Computed values

LAK on r²SCAN geometries gives an In atom (neighbours O at 2.03, 2.04, 2.06 and 2.09 Å; nearest metal Ga at 3.37 Å; 2.83 Å from the defect) at an O vacancy (charge +1; the missing O was bonded to 3 In and 1 Zn; nearest metals In at 1.9 Å, Zn at 2.2 Å, In at 2.5 Å, In at 2.8 Å and In at 2.9 Å) in amorphous InGaZnO4 of low density (5.53 g/cm³) (remark: not checked against measurements; a learned potential made the glass; the isotropic part lacks core polarization; this form is never the stable one in HSE06) an isotropic ¹¹⁵In hyperfine coupling of 182 MHz, a principal ¹¹⁵In hyperfine value (smallest in size) of 178 MHz, a principal ¹¹⁵In hyperfine value (middle in size) of 179 MHz and a principal ¹¹⁵In hyperfine value (largest in size) of 188 MHz.

r²SCAN gives an In atom (neighbours O at 2.10, 2.11, 2.13, 2.24 and 2.25 Å; nearest metal Zn at 3.06 Å; 2.46 Å from the defect) at an O vacancy (charge +1; the missing O was bonded to 1 In, 1 Ga and 1 Zn; nearest metals Ga at 1.9 Å, Zn at 2.4 Å, In at 2.5 Å, Zn at 2.9 Å and In at 3.5 Å) in amorphous In-Ga-Zn oxide (In:Ga:Zn = 4:2:3) (remark: not checked against measurements; a learned potential made the glass; it may ionize in a larger cell; this method's Ga and In couplings were 30 to 70% too small in two measured radicals; the isotropic part lacks core polarization; this form is never the stable one in HSE06) an isotropic ¹¹⁵In hyperfine coupling of 134 MHz, a principal ¹¹⁵In hyperfine value (smallest in size) of 130 MHz, a principal ¹¹⁵In hyperfine value (middle in size) of 131 MHz and a principal ¹¹⁵In hyperfine value (largest in size) of 142 MHz.

r²SCAN gives an In atom (neighbours O at 2.08, 2.13, 2.17, 2.18, 2.25 and 2.36 Å; nearest metal Ga at 2.98 Å; 6.02 Å from the defect) at an O vacancy holding one H (charge 0; as H on metal; the missing O was bonded to 2 In and 1 Ga; nearest metals Ga at 1.6 Å, In at 2.2 Å, In at 2.7 Å, Ga at 3.1 Å and Ga at 3.4 Å) in a-InGaO (In:Ga = 1:2) (remark: not checked against measurements; a learned potential made the glass; this method's Ga and In couplings were 30 to 70% too small in two measured radicals; the isotropic part lacks core polarization; this form is never the stable one in HSE06) an isotropic ¹¹⁵In hyperfine coupling of 275 MHz, a principal ¹¹⁵In hyperfine value (smallest in size) of 268 MHz, a principal ¹¹⁵In hyperfine value (middle in size) of 269 MHz and a principal ¹¹⁵In hyperfine value (largest in size) of 289 MHz.

LAK on r²SCAN geometries gives an In atom (neighbours O at 2.05, 2.06, 2.08 and 2.11 Å; nearest metal Zn at 3.23 Å; 2.56 Å from the defect) at an O vacancy holding two H (charge +1; as two H on metals; the missing O was bonded to 2 In and 1 Ga; nearest metals Ga at 1.7 Å, In at 2.1 Å, Zn at 3.1 Å, In at 3.3 Å and Zn at 3.3 Å) in amorphous In-Ga-Zn oxide (In:Ga:Zn = 5:1:6) (remark: a learned potential made the glass; the structure isn't a minimum in HSE06; the isotropic part lacks core polarization; this form is never the stable one in HSE06) an isotropic ¹¹⁵In hyperfine coupling of -65.5 MHz, a principal ¹¹⁵In hyperfine value (smallest in size) of -63.5 MHz, a principal ¹¹⁵In hyperfine value (middle in size) of -65.2 MHz and a principal ¹¹⁵In hyperfine value (largest in size) of -67.8 MHz.

LAK on r²SCAN geometries gives an In atom (neighbours O at 2.05, 2.13, 2.14 and 2.17 Å; H at 1.85 and 2.41 Å; nearest metal Zn at 3.17 Å; 1.85 Å from the defect) at an O vacancy holding two H (charge +1; as two H on metals; the missing O was bonded to 3 In and 1 Zn; nearest metals In at 2.2 Å, In at 2.2 Å, In at 2.5 Å, Zn at 2.6 Å and In at 3.3 Å) in a-InZnO (In:Zn = 2:1) (remark: a learned potential made the glass; the structure isn't a minimum in HSE06; the isotropic part lacks core polarization; this form is never the stable one in HSE06) an isotropic ¹¹⁵In hyperfine coupling of -95.0 MHz, a principal ¹¹⁵In hyperfine value (smallest in size) of -91.0 MHz, a principal ¹¹⁵In hyperfine value (middle in size) of -97.0 MHz and a principal ¹¹⁵In hyperfine value (largest in size) of -98.0 MHz.

HSE06 on r²SCAN geometries predicts that an In atom (neighbours O at 2.10, 2.15, 2.18, 2.18, 2.25 and 2.39 Å; nearest metal Ga at 3.07 Å; 4.1 Å from the defect) at an O vacancy holding one H (charge 0; as H on metal; the missing O was bonded to 1 In and 2 Ga; nearest metals In at 2.0 Å, Zn at 2.2 Å, In at 3.1 Å, Ga at 3.2 Å and Ga at 3.2 Å) in amorphous In-Ga-Zn oxide (In:Ga:Zn = 2:3:1) (remark: not checked against measurements; a learned potential made the glass; this method's Ga and In couplings were 30 to 70% too small in two measured radicals; the isotropic part lacks core polarization; this form is never the stable one in HSE06) has an isotropic ¹¹⁵In hyperfine coupling of 218 MHz, a principal ¹¹⁵In hyperfine value (smallest in size) of 212 MHz, a principal ¹¹⁵In hyperfine value (middle in size) of 213 MHz and a principal ¹¹⁵In hyperfine value (largest in size) of 228 MHz.

LAK on r²SCAN geometries predicts that an In atom (neighbours O at 2.09, 2.11, 2.15 and 2.21 Å; nearest metal In at 3.15 Å; 2.01 Å from the defect) with the most spin in its sphere at an O vacancy holding one H (charge 0; as H on metal; the missing O was bonded to 2 In, 1 Ga and 1 Zn; nearest metals In at 2.0 Å, In at 2.1 Å, In at 2.5 Å, Zn at 2.6 Å and Ga at 3.2 Å) in amorphous phase of In-Ga-Zn-O with 3:1:1 cation stoichiometry (remark: not checked against measurements; a learned potential made the glass; the isotropic part lacks core polarization; this form is never the stable one in HSE06) has an isotropic ¹¹⁵In hyperfine coupling of 2417 MHz, a principal ¹¹⁵In hyperfine value (smallest in size) of 2341 MHz, a principal ¹¹⁵In hyperfine value (middle in size) of 2345 MHz and a principal ¹¹⁵In hyperfine value (largest in size) of 2566 MHz.

r²SCAN predicts that an In atom (neighbours O at 2.10, 2.14, 2.16, 2.20, 2.38 and 2.47 Å; nearest metal In at 3.17 Å; 4.55 Å from the defect) at an O vacancy (charge +1; the missing O was bonded to 1 In and 2 Ga; nearest metals Ga at 1.7 Å, In at 2.1 Å, Ga at 2.4 Å, Ga at 2.7 Å and Ga at 3.5 Å) in a-InGaO (In:Ga = 3:1) (remark: not checked against measurements; a learned potential made the glass; this method's Ga and In couplings were 30 to 70% too small in two measured radicals; the isotropic part lacks core polarization; this form is never the stable one in HSE06) has an isotropic ¹¹⁵In hyperfine coupling of 76.8 MHz, a principal ¹¹⁵In hyperfine value (smallest in size) of 74.2 MHz, a principal ¹¹⁵In hyperfine value (middle in size) of 74.5 MHz and a principal ¹¹⁵In hyperfine value (largest in size) of 81.6 MHz.

LAK on r²SCAN geometries predicts that an In atom (neighbours O at 2.03, 2.12, 2.14 and 2.21 Å; nearest metal Zn at 3.01 Å; 1.99 Å from the defect) with the most spin in its sphere at an O vacancy (charge +1; the missing O was bonded to 1 In and 3 Zn; nearest metals Zn at 2.0 Å, In at 2.0 Å, Zn at 2.3 Å, Zn at 2.4 Å and Zn at 3.6 Å) in amorphous In-Zn oxide (In:Zn = 1:5) (remark: not checked against measurements; a learned potential made the glass; the isotropic part lacks core polarization; this form is never the stable one in HSE06) has an isotropic ¹¹⁵In hyperfine coupling of 975 MHz, a principal ¹¹⁵In hyperfine value (smallest in size) of 921 MHz, a principal ¹¹⁵In hyperfine value (middle in size) of 924 MHz and a principal ¹¹⁵In hyperfine value (largest in size) of 1081 MHz.

LAK on r²SCAN geometries predicts that an In atom (neighbours O at 2.10, 2.11, 2.12, 2.12 and 2.18 Å; nearest metal Zn at 2.98 Å; 4.72 Å from the defect) at an O vacancy (charge +1; the missing O was bonded to 4 Zn; nearest metals Zn at 1.8 Å, Zn at 1.9 Å, Zn at 2.0 Å, Zn at 3.0 Å and Zn at 3.3 Å) in amorphous In-Ga-Zn oxide (In:Ga:Zn = 1:1:4) (remark: not checked against measurements; a learned potential made the glass; it may ionize in a larger cell; the isotropic part lacks core polarization; this form is never the stable one in HSE06) has an isotropic ¹¹⁵In hyperfine coupling of 144 MHz, a principal ¹¹⁵In hyperfine value (smallest in size) of 142 MHz, a principal ¹¹⁵In hyperfine value (middle in size) of 143 MHz and a principal ¹¹⁵In hyperfine value (largest in size) of 146 MHz.

HSE06 on r²SCAN geometries gives an In atom (neighbours O at 2.06, 2.10, 2.12, 2.18, 2.28 and 2.43 Å; nearest metal Ga at 3.15 Å; 4.6 Å from the defect) at an O vacancy (charge +1; the missing O was bonded to 1 In and 2 Ga; nearest metals In at 2.1 Å, Ga at 2.2 Å, Ga at 2.4 Å, Ga at 3.2 Å and In at 3.8 Å) in amorphous phase of In-Ga-Zn-O with 3:2:1 cation stoichiometry (remark: not checked against measurements; a learned potential made the glass; this method's Ga and In couplings were 30 to 70% too small in two measured radicals; the isotropic part lacks core polarization; this form is never the stable one in HSE06) an isotropic ¹¹⁵In hyperfine coupling of 52.2 MHz, a principal ¹¹⁵In hyperfine value (smallest in size) of 50.2 MHz, a principal ¹¹⁵In hyperfine value (middle in size) of 50.5 MHz and a principal ¹¹⁵In hyperfine value (largest in size) of 55.9 MHz.

LAK on r²SCAN geometries gives an In atom (neighbours O at 2.04, 2.09, 2.10, 2.19 and 2.28 Å; nearest metal Ga at 3.10 Å; 5.02 Å from the defect) at an O vacancy holding one H (charge 0; as H on metal; the missing O was bonded to 3 Ga; nearest metals Ga at 1.8 Å, Ga at 1.8 Å, Ga at 2.0 Å, Ga at 3.5 Å and Zn at 3.5 Å) in amorphous phase of In-Ga-Zn-O with 1:3:2 cation stoichiometry (remark: not checked against measurements; a learned potential made the glass; it may ionize in a larger cell; the isotropic part lacks core polarization; this form is never the stable one in HSE06) an isotropic ¹¹⁵In hyperfine coupling of 182 MHz, a principal ¹¹⁵In hyperfine value (smallest in size) of 178 MHz, a principal ¹¹⁵In hyperfine value (middle in size) of 179 MHz and a principal ¹¹⁵In hyperfine value (largest in size) of 189 MHz.

LAK on r²SCAN geometries predicts that an In atom (neighbours O at 2.10, 2.14, 2.17, 2.25, 2.25 and 2.33 Å; nearest metal Ga at 3.07 Å; 4.38 Å from the defect) at an O vacancy (charge +1; the missing O was bonded to 3 In and 1 Zn; nearest metals In at 1.4 Å, In at 2.5 Å, In at 2.6 Å, Zn at 2.6 Å and Zn at 3.6 Å) in amorphous In-Ga-Zn oxide (In:Ga:Zn = 2:1:1) (remark: not checked against measurements; a learned potential made the glass; it may ionize in a larger cell; the isotropic part lacks core polarization; this form is never the stable one in HSE06) has an isotropic ¹¹⁵In hyperfine coupling of 166 MHz, a principal ¹¹⁵In hyperfine value (smallest in size) of 163 MHz, a principal ¹¹⁵In hyperfine value (middle in size) of 163 MHz and a principal ¹¹⁵In hyperfine value (largest in size) of 171 MHz.

HSE06 on r²SCAN geometries predicts that an In atom (neighbours O at 2.10, 2.11, 2.17, 2.24 and 2.25 Å; nearest metal In at 3.10 Å; 3.14 Å from the defect) at an O vacancy (charge +1; the missing O was bonded to 2 Ga and 1 Zn; nearest metals Ga at 1.7 Å, Zn at 2.0 Å, Ga at 2.3 Å, Zn at 3.0 Å and In at 3.1 Å) in amorphous phase of In-Ga-Zn-O with 2:1:2 cation stoichiometry (remark: not checked against measurements; a learned potential made the glass; it may ionize in a larger cell; this method's Ga and In couplings were 30 to 70% too small in two measured radicals; the isotropic part lacks core polarization; this form is never the stable one in HSE06) has an isotropic ¹¹⁵In hyperfine coupling of 92.0 MHz, a principal ¹¹⁵In hyperfine value (smallest in size) of 91.0 MHz, a principal ¹¹⁵In hyperfine value (middle in size) of 91.0 MHz and a principal ¹¹⁵In hyperfine value (largest in size) of 93.0 MHz.

r²SCAN predicts that an In atom (neighbours O at 2.06, 2.10, 2.11, 2.17 and 2.17 Å; nearest metal Zn at 3.07 Å; 4.1 Å from the defect) at an O vacancy (charge +1; the missing O was bonded to 3 In and 1 Zn; nearest metals In at 2.0 Å, Zn at 2.0 Å, In at 2.4 Å, In at 2.8 Å and Zn at 3.7 Å) in amorphous phase of In-Ga-Zn-O with 1:1:2 cation stoichiometry (remark: not checked against measurements; a learned potential made the glass; this method's Ga and In couplings were 30 to 70% too small in two measured radicals; the isotropic part lacks core polarization; this form is never the stable one in HSE06) has an isotropic ¹¹⁵In hyperfine coupling of 170 MHz, a principal ¹¹⁵In hyperfine value (smallest in size) of 166 MHz, a principal ¹¹⁵In hyperfine value (middle in size) of 167 MHz and a principal ¹¹⁵In hyperfine value (largest in size) of 177 MHz.

r²SCAN predicts that an In atom (neighbours O at 2.09, 2.12, 2.14, 2.19 and 2.23 Å; nearest metal Zn at 2.98 Å; 2.37 Å from the defect) at an O vacancy holding one H (charge 0; as H on metal; the missing O was bonded to 2 In and 2 Zn; nearest metals Zn at 2.0 Å, In at 2.1 Å, In at 2.4 Å, Zn at 3.0 Å and Zn at 3.1 Å) in a-InZnO (In:Zn = 1:3) (remark: not checked against measurements; a learned potential made the glass; this method's Ga and In couplings were 30 to 70% too small in two measured radicals; the isotropic part lacks core polarization; this form is never the stable one in HSE06) has an isotropic ¹¹⁵In hyperfine coupling of -19.9 MHz, a principal ¹¹⁵In hyperfine value (smallest in size) of -19.4 MHz, a principal ¹¹⁵In hyperfine value (middle in size) of -19.8 MHz and a principal ¹¹⁵In hyperfine value (largest in size) of -20.6 MHz.